[r²SCAN+rVV10] monolayer PtSSe stacked on monolayer WSi₂N₄: interlayer binding energy per unit area = 17.5 meV/Å^2, interlayer spacing = 3.41 Å, interfacial dipole shift = 0.159 eV
[r²SCAN+rVV10] monolayer MoS₂ stacked on monolayer CdPSe₃: interlayer binding energy per unit area = 15.1 meV/Å^2, interlayer spacing = 3.48 Å, interfacial dipole shift = 0.0835 eV
[r²SCAN+rVV10] monolayer GeSe stacked on monolayer HfNI: interlayer binding energy per unit area = 17.3 meV/Å^2, interlayer spacing = 3.56 Å, interfacial dipole shift = 0.140 eV
[r²SCAN+rVV10] monolayer YOI stacked on monolayer In2Se3-tet: interlayer binding energy per unit area = 10.9 meV/Å^2, interlayer spacing = 3.70 Å, interfacial dipole shift = -0.0560 eV
[r²SCAN+rVV10] monolayer GaSe stacked on monolayer Sb₂Te₃: interlayer binding energy per unit area = 13.3 meV/Å^2, interlayer spacing = 3.56 Å, interfacial dipole shift = -0.0362 eV
[r²SCAN+rVV10] monolayer MoₓW₁₋ₓSe₂ (x = 0.25) stacked on monolayer WSeS: interlayer binding energy per unit area = 17.5 meV/Å^2, interlayer spacing = 3.47 Å, interfacial dipole shift = 0.0227 eV
[r²SCAN+rVV10] CaI2 on PtSe2: interlayer binding energy per unit area = 10.2 meV/Å^2, interlayer spacing = 3.68 Å, interfacial dipole shift = -0.118 eV
[r²SCAN+rVV10] LaOCl on HgI2: interlayer binding energy per unit area = 8.41 meV/Å^2, interlayer spacing = 3.47 Å, interfacial dipole shift = -0.0327 eV
[r²SCAN+rVV10] monolayer MoₓW₁₋ₓTe₂ (x = 0.75) stacked on monolayer WSSe: interlayer binding energy per unit area = 17.5 meV/Å^2, interlayer spacing = 3.74 Å, interfacial dipole shift = -0.0115 eV
[r²SCAN+rVV10] WSi2N4 on SiH: interlayer binding energy per unit area = 11.2 meV/Å^2, interlayer spacing = 2.58 Å, interfacial dipole shift = -0.0702 eV
[r²SCAN+rVV10] monolayer Bi₂Te₃ stacked on monolayer Sb₂Te₃: interlayer binding energy per unit area = 14.8 meV/Å^2, interlayer spacing = 3.56 Å, interfacial dipole shift = 0.0242 eV
[r²SCAN+rVV10] monolayer PtSSe stacked on monolayer PdSe₂: interlayer binding energy per unit area = 15.3 meV/Å^2, interlayer spacing = 3.30 Å, interfacial dipole shift = 0.00614 eV
[r²SCAN+rVV10] monolayer ZrNCl stacked on monolayer WSi₂N₄: interlayer binding energy per unit area = 17.3 meV/Å^2, interlayer spacing = 3.25 Å, interfacial dipole shift = -0.00844 eV
[r²SCAN+rVV10] WSTe on MoTeSe: interlayer binding energy per unit area = 18.1 meV/Å^2, interlayer spacing = 3.70 Å, interfacial dipole shift = -0.151 eV
[r²SCAN+rVV10] monolayer GeI₂ stacked on monolayer BiTeI: interlayer binding energy per unit area = 10.0 meV/Å^2, interlayer spacing = 3.73 Å, interfacial dipole shift = -0.0293 eV
[r²SCAN+rVV10] monolayer InOBr stacked on monolayer BiTeI: interlayer binding energy per unit area = 9.33 meV/Å^2, interlayer spacing = 3.58 Å, interfacial dipole shift = 0.0126 eV